Compound; Space group; Case; Theory; Remark; Result
wurtzite GaN; P63mc, No. 186; interstitial tantalum; r2SCAN; the guest may have taken a host atom's site; "QTAIM charge of the Ta atom with the defect in the +4 charge state 2.45 e; QTAIM charge of the Ta atom with the defect in the +3 charge state 2.32 e; QTAIM charge of the Ta atom with the defect in the +2 charge state 1.99 e"
TS of the silylation SnCl2(g) + Si2H6(g) → Sn(SiH3)Cl(g) + SiH3Cl(g); -; singlet pathway; ωB97X-D3(BJ); -; "magnitude of ν_imag 245 cm⁻¹; r_Sn–Si (extra reactant–reactant bond) 3.09 angstrom; Mayer bond order of the additional Sn–Si bond between the two reactants 0.24; Hirshfeld fragment charge (first reactant) 0.00 e"
bare amorphous InGaZnO4; -; Zr atom (bonded to 4 Cl, and to 2 O of the surface) of intact adsorbed ZrCl4, coverage 0.86 per nm²; r²SCAN ΔSCF on r²SCAN+rVV10 geometries; "not checked against measurements; one small patch, and a learned potential made the glass; less sure for a transition metal in a compound"; "zirconium 3d5/2 core-electron binding energy shift (ΔCEBE) from Zr bonded to 4 Cl in gaseous ZrCl4 -0.99 eV; Zr 3d5/2 BE shift, initial-state part (reference: Zr bonded to 4 Cl in gas-phase ZrCl4) 0.22 eV; Zr 3d5/2 BE shift due to final-state effects, referenced to Zr with 4 bonded Cl neighbors in ZrCl4 vapor -1.21 eV"
isolated neutral Cl–Ca diatomic system; -; lowest state found, E(AB) − E(A) − E(B); scalar-relativistic MP2; not checked against measurements; "interaction energy ΔE_int at 1.8 Å 0.443 eV; interaction energy ΔE_int at 2 Å -2.619 eV"
rock salt GaN with Zn on 16.7% of the cation sites and Si on 16.7% of the cation sites; -; stress-free, one quasi-random Ga32Zn8Si8N48 cell; r²SCAN+rVV10; -; "CN_eff(N) 5.4; average first-shell bond length of N 2.057 angstrom"
Si–O bond cleavage in Si(OH)3-OGe(OH)3 (a cluster model of SiGe oxide) by aqueous HF2⁻; -; extra explicit waters: 3, etchant: 1 M, mechanism: associative; LC-ωPBE-D3(BJ)/SMD//B3LYP-D4; this method missed its lab check; "Gibbs energy of activation at 25 °C taken as the largest increase from the reactants or any preceding minimum 50.7 kJ mol⁻¹; decadic logarithm of the Eyring–Polanyi rate per bond in s⁻¹ at 25 °C with etchant at 1 mol dm⁻³ 3.9"
cyclo[C(CH2CH3)(O)CHCHCHCH]* on Ru(0001); -; -; optB88-vdW//rev-vdW-DF2; the same calculation in rev-vdW-DF2 missed its lab check; E_form (ref. CH4(g), H2O(g), H2(g)) 5.42 eV
CH3CH(ads) → CH3(ads) + CH(ads) on TaSi2(10-12) with Si termination; -; -; rev-vdW-DF2; this method missed its lab check; forward activation barrier from the adsorbed reactant 1.69 eV
NiAl; Pm-3m, No. 221; step running along the [001] direction on the (110) facet, non-reconstructed, one atomic layer in height; PBEsol; the same calculation in r2SCAN+rVV10 missed its lab check; isolated-ledge energy per unit length extrapolated from vicinal surfaces with 6.1–14.2 Å wide terraces 97.7 meV/Å
product complex of the gas-phase ligand exchange Ir(acac)(cod) + AlH3 → IrH(cod) + AlH2(acac); -; "singlet; acac: acetylacetonate, cod: 1,5-cyclooctadiene"; ωB97X-D3(BJ); -; "r_Al–O (bond formed during the reaction) 1.86 angstrom; aluminum-oxygen bond order from Mayer analysis for the bond that the reaction forms 1.38"
gas-phase reaction Al(CH3CH(CH3)O)(CH3)2 + B(OH)(OSiH3)2 → Al(OB(OSiH3)2)(CH3)2 + CH3CH(CH3)OH; -; "second reactant: a molecular model of boron's hydroxyl; surface modeled: silica"; ωB97X-D3(BJ); the new group bends back onto the metal, which a surface may not allow; "distance between the newly bonded Al and O atoms in the first product 1.73 angstrom; Mayer bond order of the first product's new aluminum–oxygen bond 1.00; q_Al (Hirshfeld, product 1) 0.57 e"
initially bare m-HfO2(-111) after substitution of 0.8 O/nm² by 2 Br per O removed; -; surface area of 1.31 nm² per cell; r²SCAN+rVV10; from a provisional projection; "average ICOHP of the Br-Hf bonds for added Br coordinated to 2 Hf -2.66 eV; average covalent bond order ICOBI between Br and Hf for newly added Br bonded to 2 Hf 0.45"
gaseous Rh(CO)4; -; name: tetracarbonylrhodium; r²SCAN-D4//ωB97X-D3(BJ); not checked against measurements; "vertical ionization energy 7.73 eV; IP_ad 6.99 eV; electron affinity at the fixed neutral geometry 2.15 eV; EA_ad 2.91 eV; vertical detachment energy of the anion 3.61 eV"
amorphous indium gallium zinc oxide with an atomic ratio of In:Ga:Zn = 5:1:6; -; "O atom (of a hydroxyl; neighbours Zn at 2.05 Å (which has 4 O), In at 2.15 Å (4 O), Zn at 2.24 Å (5 O); H at 0.974 Å; 0.97 Å from the defect) at interstitial H (charge -1; as a hydroxyl; nearest metals Zn at 2.4 Å, Zn at 2.5 Å, In at 2.5 Å, Zn at 2.5 Å and In at 2.9 Å)"; r2SCAN; "such values missed their lab check; a learned potential made the glass; metals trap two of the electrons, and in HSE06 such forms are almost never as stable as charge +1; includes a lasting rearrangement of the glass; the sign means little, as η is near 1"; "¹⁷O NMR quadrupolar coupling parameter C_Q 6.01 MHz; quadrupole asymmetry parameter η 0.84"
sinoite (Si2N2O); -; oxygen vacancy, charge +1, spin 1/2, about Cs symmetry, nucleus: N with 3 Si at 1.69 to 1.75 Å, 1.69 Å from the atom with the most spin, mean of 2 alike, the lower in isotropic coupling's size of 2 such; r²SCAN on HSE06 geometries; "this charge is never the stable one; in a test radical the isotropic part was over 25% off the all-electron value"; "isotropic hyperfine parameter A_iso of ¹⁴N 14.4 MHz; ¹⁴N dipolar HFCC A_dip (A∥ = A_iso + 2A_dip) 2.97 MHz"
monoclinic ZrO2; P21/c, No. 14; oxygen vacancy, q = +2, 3-fold coordinated O site, host O–Zr bond lengths 2.05–2.16 Å; r2SCAN; such values missed their lab check; initial-state O 1s core-level shift (CLS, binding-energy scale) from pristine bulk for one atom in the shell 4.3 Å from the defect center, higher in value of the shell's 2 site classes 0.70 eV
antiphase boundary on (0 0 1) with displacement vector 1/2[1 -1 0] in L12 Al3Sc; -; -; r2SCAN; not checked against measurements; antiphase boundary energy γ_APB 0.372 J m⁻²
a parallel bilayer of H-MoTe2 in AbA BcB stacking; -; sites lettered from the bottom, anions in capitals, doped by two symmetric gates, carriers at 300 K, atoms held fixed, steps are vacuum above minus below, each extrapolated to the plane midway between the outermost atoms; rev-vdW-DF2 with spin-orbit coupling; the same calculation in r2SCAN+rVV10 missed its lab check; out-of-plane potential step at electron sheet concentration ns = 3×10¹³ cm⁻² -28.9 mV
atomic I adsorbed on Si-terminated ZrSi2(021) (axes c < a < b); -; -; optB88-vdW//rev-vdW-DF2; the same calculation in rev-vdW-DF2 missed its lab check; "adsorption energy E_ads (negative = bound) -2.98 eV; energy of formation from HI(g) and H2(g) -1.90 eV"
reaction SiCl(OH)3(g) + e⁻ → SiCl(OH)2⁻(g) + OH(g); -; -; B2GP-PLYP-D3(BJ)//ωB97X-D3(BJ); not checked against measurements; minimum energy thermochemically required for the reaction at 0 K 3.75 eV
an isolated pair of neutral Li and Cr atoms; -; lowest electronic state found, relative to the separate atoms; scalar-relativistic ωB97M-V; not checked against measurements; "interaction energy ΔE_int at 0.07 Å 9109.1 eV; interaction energy ΔE_int at 0.1 Å 5382.8 eV; interaction energy ΔE_int at 0.125 Å 3792.4 eV; interaction energy ΔE_int at 0.15 Å 2810.1 eV; interaction energy ΔE_int at 0.2 Å 1679.8 eV; interaction energy ΔE_int at 0.25 Å 1064.2 eV"
clean Cu(111); -; "reaction RuCp2 → C10H9Ru* + H* (by C-H scission; RuCp2 = bis(cyclopentadienyl)ruthenium) at a full inhibitor layer of acetic acid (bound by AcOH → C2H3O2* + ½ H2; 6.7 per nm²), less one molecule per cell,, in-plane cell area 1.48 nm², pressure of the gas 10 Pa"; transition-state theory on rev-vdW-DF2//r²SCAN+rVV10; "not checked against measurements; an unconfirmed saddle; the inhibitors move aside, over an unknown barrier; with estimated vibrations"; "Arrhenius activation energy of the reaction from the adsorbed state at 250 °C 2.57 eV; log10 of the surface reaction rate constant relative to the adsorbed state, k in s⁻¹, T = 250 °C -12.0; log10 kr (reverse reaction, kr in s⁻¹) at 250 °C 10.6; log10 of the reaction probability at 250 °C -24.6"
dissociation of adsorbed Mo(C6H6) into adsorbed Mo and adsorbed C6H6 on the Mo(110) surface at an initial oxygen coverage of 10.7 atoms/nm²; -; in-plane cell area 1.12 nm²; r²SCAN+rVV10//rev-vdW-DF2; "the same calculation in rev-vdW-DF2 missed its lab check on clean surfaces' barriers; the layer has a lower arrangement that the search missed; only an estimate, as no saddle converged"; forward activation barrier from the adsorbed reactant 2.34 eV
the gas-phase dissociative electron attachment e⁻ + SnH2Et2 → SnH2Et + C2H5⁻; -; -; B2GP-PLYP-D3(BJ)//ωB97X-D3(BJ); not checked against measurements; minimum energy thermochemically required for the reaction at 0 K 3.05 eV